According to DFT (r2SCAN), a neutral vacant praseodymium site in Ruddlesden–Popper NaPrTiO4 (Pr-rich chemical potentials) has a change in total magnetic moment excluding 4f moments of 1 μ_B.